First-principles data

We ran PBEsol on WNiF<sub>6</sub> (space group R-3) and found that its compression modulus is 29 GPa.
When ZnAuLaCa (space group F-43m) is calculated with HSE06, the electronic density of states near the Fermi level (within about 0.2 eV) is 0.539 states/eV per atom, the average Fermi velocity is 5.218 10⁵ m/s, the G<sub>VRH</sub> is 23.74 GPa, the VRH-averaged elastic modulus E is 61.82 GPa, the elastic stiffness constant C<sub>11</sub> is 80.74 GPa and the elastic stiffness constant C<sub>12</sub> is 37.71 GPa.
When TlSb2O4Br (space group P4/mmm) is calculated with MACE-MPA-0 (machine-learned potential) (remark: without LO-TO splitting), the top zone-centre optical mode is 523 cm^-1.
We ran PBEsol on Al<sub>2</sub>ZnNiBa (space group I4mm) (remark: without LO-TO splitting) and found that its top zone-centre optical mode is 270 cm^-1.
When MoO<sub>3</sub> (molybdenum(VI) oxide) (space group P6<sub>3</sub>) (+2.4% biaxial strain in the (10-10) plane) is calculated with HLE16, the ⟨ε<sub>∞</sub>⟩ is 5.419 and the polarization-averaged long-wavelength refractive index is 2.328. When unstrained MoO3 (Pnma) is measured, the electronic permittivity is 5.31 and the refractive index is 2.3.
We ran HSE06 on NiHfTi<sub>2</sub> (space group P4/mmm) and found that its ΔE<sub>f</sub> is -0.1 eV atom⁻¹.
We ran MACE-MPA-0 (machine-learned potential) on Rb4HIBr2 (space group P2/m) (remark: without LO-TO splitting) and found that its top zone-centre optical mode is 421 cm^-1.
We ran PBEsol on CuSnAl (space group Ima2) and found that its volume is 17 A^3/atom.
We ran PBEsol on MgCaS2 (space group R-3m) and found that its ΔE<sub>f</sub> is -1.8 eV atom⁻¹.
We ran HSE06 on ordered Si<sub>0.5</sub>Ge<sub>0.5</sub> (space group Fmmm) (-0.5% biaxial strain in the (001) plane) and found that its theoretical E<sub>g</sub> (direct) is 0.766 eV.
We ran HSE06+BSE on M-type yttrium tantalate and found that its ground-state direct-exciton binding energy is 0.877 eV, its optical gap (lowest bright exciton) is 5.212 eV and its refractive index n at 589 nm with electron-hole interaction is 2.168.
When Pd<sub>3</sub>Co (space group P4/mmm) (-2% biaxial strain in the (001) plane) is calculated with PBEsol+SOC, the electronic density of states near the Fermi level (within about 0.2 eV) is 1.012 states/eV per atom, the largest single-site spin moment (m<sub>max</sub>) is 1.973 μB and the largest orbital moment magnitude on any atom is 0.099 μB. Experiment gives unstrained Pd3Co (phase not stated) an ordered moment of 2 μB (for Co, neutron diffraction).